MACE-MPA-0 (machine-learned potential) run on cubic Co5Ti (F-43m, #216), +2.25% biaxial strain in the (001) plane finished: strain energy Es = 9.773 meV atom⁻¹, average in-plane normal stress (+ tensile, − compressive) = 5.605 GPa
SevenNet-l3i5 (machine-learned potential) run on tetragonal Al5PtCo4 (P4/mmm, #123), -0.8% biaxial strain in the (001) plane finished: strain energy Es = 0.848 meV atom⁻¹, average in-plane normal stress (+ tensile, − compressive) = -1.373 GPa
SevenNet-0 (machine-learned potential) run on hexagonal Al3CoY3Si2 (P-62m, #189), +3% shear strain between [0001] and [1-100] finished: strain energy Es = 1.978 meV atom⁻¹, shear stress = 1.122 GPa
PET-OMAD-S (machine-learned potential) run on monoclinic NbZr5C5 (C2/m, #12), +0.75% uniaxial strain along [001] finished: strain energy Es = 0.639 meV atom⁻¹, uniaxial stress σ (positive in tension) = 2.041 GPa
PBEsol run on CuGaO2 (Pna21), -2.4% uniaxial strain along [001], other dimensions held finished: strain energy Es = 4.867 meV atom⁻¹, uniaxial stress σ (positive in tension) = -5.157 GPa
SevenNet-l3i5 (machine-learned potential) run on monoclinic CuLiRbAs (P2_1/m, #11), +2% biaxial strain in the (001) plane finished: strain energy Es = 2.421 meV atom⁻¹, average in-plane normal stress (+ tensile, − compressive) = 0.734 GPa
r2SCAN run on monoclinic SnCd2Se3S (Cm, #8), +3.6% uniaxial strain along [001], other dimensions held finished: strain energy Es = 5.744 meV atom⁻¹, uniaxial stress σ (positive in tension) = 1.901 GPa
rigid-ion Morse (force field) run on orthorhombic tridymite (silicon dioxide) (C222_1, #20), +1.6% biaxial strain in the (010) plane finished: strain energy Es = 0.935 meV atom⁻¹, average in-plane normal stress (+ tensile, − compressive) = 0.579 GPa
MACE-MPA-0 (machine-learned potential) run on B20-type manganese monogermanide, +1.5% uniaxial strain along [001] finished: strain energy Es = 1.833 meV atom⁻¹, uniaxial stress σ (positive in tension) = 2.882 GPa
MEAM (force field) run on Cr3Si-type PtMo3, -2% biaxial strain in the (001) plane finished: strain energy Es = 23.24 meV atom⁻¹, average in-plane normal stress (+ tensile, − compressive) = -13.36 GPa
PET-OMat-S (machine-learned potential) run on Pd2Au8InSn (P-1), -1.5% biaxial strain in the (001) plane finished: strain energy Es = 2.055 meV atom⁻¹, average in-plane normal stress (+ tensile, − compressive) = -1.148 GPa
SevenNet-l3i5 (machine-learned potential) run on orthorhombic Pt2Co3Fe3 (Fmmm, #69), -2.25% biaxial strain in the (010) plane, other dimensions held finished: strain energy Es = 24.15 meV atom⁻¹, average in-plane normal stress (+ tensile, − compressive) = -14.66 GPa
r2SCAN+D3(BJ) run on orthorhombic hafnium pentatelluride (Cmcm, #63), -3% uniaxial strain along [100] finished: strain energy Es = 6.622 meV atom⁻¹, uniaxial stress σ (positive in tension) = -2.439 GPa
PBEsol run on hexagonal InScK2O4 (P-6m2, #187), +2% biaxial strain in the (0001) plane finished: strain energy Es = 8.205 meV atom⁻¹, average in-plane normal stress (+ tensile, − compressive) = 4.784 GPa
MACE-MPA-0 (machine-learned potential) run on monoclinic indium germanate, -1.2% biaxial strain in the (100) plane finished: strain energy Es = 2.140 meV atom⁻¹, average in-plane normal stress (+ tensile, − compressive) = -2.135 GPa
MACE-MPA-0 (machine-learned potential) run on BaZn2Bi2 (I4/mmm), +1.5% uniaxial strain along [110], other dimensions held finished: strain energy Es = 0.893 meV atom⁻¹, uniaxial stress σ (positive in tension) = 0.654 GPa
SevenNet-l3i5 (machine-learned potential) run on tetragonal Zn2Pt3V (P4/mmm, #123), +1.6% biaxial strain in the (001) plane finished: strain energy Es = 4.700 meV atom⁻¹, average in-plane normal stress (+ tensile, − compressive) = 3.145 GPa
SevenNet-l3i5 (machine-learned potential) run on hexagonal Ga2Mo2C (P6_3/mmc, #194), -0.8% uniaxial strain along [0001] finished: strain energy Es = 0.539 meV atom⁻¹, uniaxial stress σ (positive in tension) = -1.458 GPa
r2SCAN run on hexagonal AuCaSb (P6_3mc, #186), +0.8% biaxial strain in the (10-10) plane finished: strain energy Es = 0.773 meV atom⁻¹, average in-plane normal stress (+ tensile, − compressive) = 0.647 GPa
PBEsol run on cubic tin ditelluride (Pa-3, #205), -1.5% biaxial strain in the (111) plane finished: strain energy Es = 0.408 meV atom⁻¹, average in-plane normal stress (+ tensile, − compressive) = -0.132 GPa
SevenNet-l3i5 (machine-learned potential) run on orthorhombic Mo2V4MnTi (Pmmn, #59), -2.4% biaxial strain in the (001) plane, other dimensions held finished: strain energy Es = 22.03 meV atom⁻¹, average in-plane normal stress (+ tensile, − compressive) = -11.06 GPa
rigid-ion Morse (force field) run on cubic stannic oxide (Pa-3, #205), +1.12% shear strain between [110] and [001] finished: strain energy Es = 0.530 meV atom⁻¹, shear stress = 1.365 GPa
PET-OMat-S+D3(BJ) (machine-learned potential) run on C14H18Au2Cl4N2 (C2/m), +1.5% biaxial strain in the (001) plane, other dimensions held finished: strain energy Es = 0.536 meV atom⁻¹, average in-plane normal stress (+ tensile, − compressive) = 0.429 GPa
BEEF-vdW run on monoclinic NiZr2S4 (Cm, #8), -1.5% uniaxial strain along [010] finished: strain energy Es = 2.013 meV atom⁻¹, uniaxial stress σ (positive in tension) = -2.095 GPa
PET-OMat-S (machine-learned potential) run on rhombohedral LaCsS2 (R-3m, #166), +1.6% biaxial strain in the (11-20) plane, other dimensions held finished: strain energy Es = 4.358 meV atom⁻¹, average in-plane normal stress (+ tensile, − compressive) = 1.258 GPa
vdW-DF2 run on tetragonal bismuth oxyselenide (I4/mmm, #139), +0.75% shear strain between [001] and [100] finished: strain energy Es = 0.008 meV atom⁻¹, shear stress = 0.021 GPa
PET-OMat-S (machine-learned potential) run on orthorhombic NiCo4 (Immm, #71), +1.6% biaxial strain in the (100) plane finished: strain energy Es = 6.577 meV atom⁻¹, average in-plane normal stress (+ tensile, − compressive) = 5.975 GPa
EAM (force field) run on tetragonal Cu2Pt3Mo (P4/mmm, #123), -1% biaxial strain in the (001) plane finished: strain energy Es = 1.079 meV atom⁻¹, average in-plane normal stress (+ tensile, − compressive) = -1.269 GPa
PBEsol run on hexagonal SnNi3, -2% uniaxial strain along [0001] finished: strain energy Es = 4.267 meV atom⁻¹, uniaxial stress σ (positive in tension) = -5.433 GPa
PET-MAD-S 1.6 (machine-learned potential) run on orthorhombic MoTi3Si4 (Pmmm, #47), -1.5% biaxial strain in the (001) plane finished: strain energy Es = 3.812 meV atom⁻¹, average in-plane normal stress (+ tensile, − compressive) = -2.679 GPa
LDA run on orthorhombic AlGa2N2P (Imm2, #44), -0.5% biaxial strain in the (010) plane finished: strain energy Es = 0.757 meV atom⁻¹, average in-plane normal stress (+ tensile, − compressive) = -1.534 GPa
r2SCAN run on monoclinic Zr3Pb2O8 (C2/m, #12), +1.5% biaxial strain in the (010) plane finished: strain energy Es = 2.382 meV atom⁻¹, average in-plane normal stress (+ tensile, − compressive) = 1.808 GPa